Q: What does EAM (force field) give for a CoAg2Cu(010) slab (#12) (8.0 Å thin film)?
A: The surface energy is 1.28 J/m2.

Q: What does PET-MAD-S 1.6 (machine-learned potential) give for a chalcopyrite CuInSe2(110) slab (4.1 Å thin film)?
A: The surface energy is 0.37 J/m2.

Task: estimate the r2SCAN result for an ordered Mg0.5Zn0.5O(11-20) slab (#156) (9.8 Å thin film) (remark: doubtful: it includes the strain energy of another functional's geometry).
Answer: surface energy 1.36 J/m2

Task: estimate the r2SCAN+rVV10 result for the (11-20) surface of WMoN2 (P3m1) (7.3 Å film).
Answer: surface energy 1.69 J/m2

Task: estimate the PBEsol result for a PbSiGe2(11-20) slab (#156) (4.2 Å thin film).
Answer: surface energy 0.65 J/m2

Task: estimate the revPBE result for a CoPdSi2(001) slab (#4) (4.6 Å thin film) (remark: doubtful: it includes the strain energy of another functional's geometry).
Answer: surface energy 0.88 J/m2

Q: What does PBEsol give for the (100) surface of CoNiCu2 (I-4m2) (5.3 Å film)?
A: The surface energy is 2.25 J/m2.

Task: estimate the WC result for a FeB-type HfSi(100) slab (6.8 Å thin film) (remark: doubtful: it includes the strain energy of another functional's geometry).
Answer: surface energy 2.63 J/m2

Q: What does PBEsol+D3 give for the (10-11) surface of T2-MgAl2C2 (P-3m1) (5.2 Å film) (remark: doubtful: it includes the strain energy of another functional's geometry)?
A: The surface energy is 1.86 J/m2.

Task: estimate the PET-OMat-S (machine-learned potential) result for a NiCu6(100) slab (#12) (12.6 Å thin film).
Answer: surface energy 1.65 J/m2

Q: What does PBEsol give for an ordered Ga0.5Al0.5N(110) slab (#123) (4.1 Å thin film)?
A: The surface energy is 1.24 J/m2.

Task: estimate the PET-MAD-S 1.6+D3(BJ) (machine-learned potential) result for the (11-20) surface of InGaPAs (P3m1) (6.1 Å film).
Answer: surface energy 0.71 J/m2

Task: estimate the LDA result for a rock salt AgCl(001) slab (#225) (16.3 Å thin film) (remark: doubtful: it includes the strain energy of another functional's geometry).
Answer: surface energy 0.34 J/m2

Task: estimate the MACE-MPA-0 (machine-learned potential) result for the (0001) surface of ilmenite NiTiO3 (R-3) (4.6 Å film).
Answer: surface energy 1.91 J/m2

Q: What does LDA give for an ordered PbS0.5Se0.5(100) slab (#31) (8.6 Å thin film) (remark: doubtful: it includes the strain energy of another functional's geometry)?
A: The surface energy is 0.42 J/m2.

Task: estimate the r2SCAN result for a RuNi(110) slab (#123) (10.9 Å thin film).
Answer: surface energy 2.80 J/m2